formula, symmetry, system, theory, remark, result
NdNaS₂, "R3̄m, no. 166", hole carriers, HSE06, -, maximum S²σ/τ at 300 K 17 ×10¹⁰ W/(m K² s); maximum S²σ/τ at 600 K 46 ×10¹⁰ W/(m K² s); maximum S²σ/τ at 900 K 72 ×10¹⁰ W/(m K² s)
TiZr₃Ba₄O₁₂, "P4/mmm, no. 123", hole carriers, HSE06 + spin-orbit coupling, -, maximum S²σ/τ at 300 K 22 ×10¹⁰ W/(m K² s); maximum S²σ/τ at 600 K 40 ×10¹⁰ W/(m K² s); maximum S²σ/τ at 900 K 55 ×10¹⁰ W/(m K² s)
InAg₂BS₄, "I4̄, no. 82", -, r2SCAN, -, lattice vibrational free energy at 50 K 43 meV per atom; lattice vibrational free energy at 100 K 38 meV per atom; lattice vibrational free energy at 200 K 19 meV per atom; lattice vibrational free energy at 298 K -10 meV per atom; lattice vibrational free energy at 600 K -138 meV per atom; lattice vibrational free energy at 1000 K -365 meV per atom
Al₂AsP, "I4̄2d, no. 122", -, r2SCAN, -, average on-site force constant of Al 170 N/m; average on-site force constant of As 183 N/m; average on-site force constant of P 193 N/m
MoNbMnO₆, "P4₂nm, no. 102", -, r2SCAN+U, has imaginary modes, most negative phonon frequency -29 1/cm; maximum phonon frequency 826 1/cm
ZrAg₂Sr₂S₅, "C2/m, no. 12", -, r2SCAN + spin-orbit coupling, "The undoped crystal's own electrons and holes change the coefficient by 10 μV/K or more up to 10¹⁸ per cm³ at 600 K and up to 10¹⁹ at 900 K, and the second set's often at heavier doping and lower temperature too. Those values, of which some even have their sign reversed, hang on the gap, and on giving electrons and holes the same relaxation time. r2SCAN usually makes a gap too narrow. HSE06 gives these bands a gap of 1.16 eV", "Seebeck coeff. (intrinsic, 3rd most conductive direction, 300 K) 57 μV K⁻¹; Seebeck coeff. (intrinsic, 3rd most conductive direction, 600 K) 50 μV K⁻¹; Seebeck coeff. (intrinsic, 3rd most conductive direction, 900 K) 85 μV K⁻¹"
Tl4O3, P21/m, electrons, r2SCAN + spin-orbit coupling, "The undoped crystal's own electrons and holes change the coefficient by 10 μV/K or more up to 10¹⁸ per cm³ at 900 K, and the second set's often at heavier doping and lower temperature too. Those values hang on the gap, and on giving electrons and holes the same relaxation time. r2SCAN usually makes a gap too narrow. HSE06 gives these bands a gap of 1.19 eV", Seebeck coefficient S at T = 300 K and doping concentration 1e+18 cm⁻³ -390 μV K⁻¹; Seebeck coefficient S at T = 300 K and doping concentration 1e+19 cm⁻³ -201 μV K⁻¹; Seebeck coefficient S at T = 300 K and doping concentration 1e+20 cm⁻³ -66 μV K⁻¹
SnSrLi₂S₄, "I4̄2m, no. 121", -, r2SCAN, -, "u_rms of Li along c at 298 K 0.175 Å; u_rms,⊥c(Li, 298 K) 0.132 Å; u_rms of Sr along c at 298 K 0.119 Å; u_rms,⊥c(Sr, 298 K) 0.113 Å; u_rms of Sn along c at 298 K 0.101 Å; u_rms,⊥c(Sn, 298 K) 0.093 Å"